Formula	Space group	Case	Method	Remark	Result	expt.
Ru7Rh	Amm2	-	DFT (r2SCAN)	-	density of states within about 0.2 eV of the Fermi level 0.825 states/eV per atom	-
BeCo	Pm-3m	-	DFT-PBEsol	-	density of states within about 0.2 eV of the Fermi level 0.938 states/eV per atom; mean Fermi velocity 3.543 10⁵ m/s; spin polarisation near the Fermi level -47.73 %; largest spin moment on one atom 0.352 μB; Drude plasma energy (mean over directions) 7.102 eV; resistivity times mean free path, ρλ (mean over directions) 4.760 10⁻¹⁶ Ω m²	-
Pd3Fe	C2/m	lattice parameters set to Ni3Fe values	WC	-	density of states within about 0.2 eV of the Fermi level 1.038 states/eV per atom; mean Fermi velocity 3.557 10⁵ m/s; spin polarisation near the Fermi level -0.52 %; largest spin moment on one atom 2.435 μB	unstrained Pd3Fe (Cu3Au type, Pm-3m): ordered moment = 2.7 μB (for Fe)
TiVGe4	F222	+2% axial strain in the [010] direction	DFT-PBEsol	-	density of states within about 0.2 eV of the Fermi level 0.462 states/eV per atom; energy relative to the unstrained cell 4.278 meV/atom; uniaxial stress, positive in tension 4.566 GPa	-
C11b Cr2Al	I4/mmm	-	DFT-PBE	-	density of states within about 0.2 eV of the Fermi level 0.856 states/eV per atom; mean Fermi velocity 2.683 10⁵ m/s	-
NbO2	P4_2/mnm	lattice parameters set to VO2 values	DFT-PBEsol	-	density of states within about 0.2 eV of the Fermi level 0.494 states/eV per atom	-
Pd	-	-	DFT-PBEsol	-	density of states within about 0.2 eV of the Fermi level 2.127 states/eV per atom; mean Fermi velocity 2.997 10⁵ m/s; shear modulus (Hill average) 53.13 GPa; Young's modulus (Hill average) 146.8 GPa; elastic constant C11 246.3 GPa; elastic constant C12 185.4 GPa	shear modulus = 48.1 GPa (293 K), Young's modulus = 113 GPa (fcc), C11 = 227.1 GPa (cubic, single crystal), C12 = 176.1 GPa (0 K, adiabatic)
LuGaSn	Imma	pressure: 1.5 GPa	PBEsol+D3(BJ)	-	density of states within about 0.2 eV of the Fermi level 0.508 states/eV per atom	-
Ni6GeSi	P4/mmm	+1% uniaxial strain along [001]	DFT-PBE	doubtful	density of states within about 0.2 eV of the Fermi level 0.491 states/eV per atom	-
Au2In	P6_3/mmc	-	DFT-PBEsol	-	density of states within about 0.2 eV of the Fermi level 0.249 states/eV per atom	-
Ta6GaSn	P-6m2	-	DFT-PBEsol	-	density of states within about 0.2 eV of the Fermi level 1.196 states/eV per atom	-
TiNi2AuZn2	P4mm	-2.4% (100) biaxial strain, out-of-plane dimension fixed	optB86b-vdW	-	density of states within about 0.2 eV of the Fermi level 0.709 states/eV per atom	-
MoCrC2	P6_3/mmc	biaxially strained by -3% in the (0001) plane	WC	doubtful: the average over energy may be far from the value at the Fermi level itself, and can even change the other way	density of states within about 0.2 eV of the Fermi level 0.304 states/eV per atom	-
body-centered cubic Au	-	-	DFT-PBEsol	doubtful	density of states within about 0.2 eV of the Fermi level 0.282 states/eV per atom	-
WVSe2Te2	P-6m2	lattice parameters set to WMoSe2Te2 values	DFT-PBE	-	density of states within about 0.2 eV of the Fermi level 0.348 states/eV per atom; spin polarisation near the Fermi level -14.09 %; largest spin moment on one atom 0.684 μB	-
Ti2VMoN2	Imm2	-	DFT-PBEsol	-	density of states within about 0.2 eV of the Fermi level 0.744 states/eV per atom	-
Ni2In3	P-3m1	lattice parameters set to Pd2In3 values	DFT-PBEsol	-	density of states within about 0.2 eV of the Fermi level 0.375 states/eV per atom	-
Cu6PbGa	Pmm2	-	DFT (r2SCAN)	-	density of states within about 0.2 eV of the Fermi level 0.281 states/eV per atom	-
TaSTe	R3m	lattice parameters set to ReSTe values	DFT (LDA)	-	density of states within about 0.2 eV of the Fermi level 1.347 states/eV per atom; mean Fermi velocity 2.033 10⁵ m/s	-
Cd5Sn	R32	+2% biaxial strain in the (0001) plane, other dimensions held	DFT-PBEsol	-	density of states within about 0.2 eV of the Fermi level 0.414 states/eV per atom	-
Fe3Co2	I4/mmm	+0.75% biaxial strain in the (001) plane	revPBE	-	density of states within about 0.2 eV of the Fermi level 0.631 states/eV per atom; spin polarisation near the Fermi level -53.98 %; largest spin moment on one atom 2.780 μB	-
RuMo2Al	Fm-3m	lattice parameters set to RuCo2Al values	DFT (LDA)	-	density of states within about 0.2 eV of the Fermi level 0.906 states/eV per atom; mean Fermi velocity 4.553 10⁵ m/s	-
La2CdGeO6	P4/mmm	-	DFT-PBEsol	doubtful	density of states within about 0.2 eV of the Fermi level 0.083 states/eV per atom	-
NbWMo	Fmm2	-	optB88-vdW	-	density of states within about 0.2 eV of the Fermi level 0.503 states/eV per atom; mean Fermi velocity 8.113 10⁵ m/s	-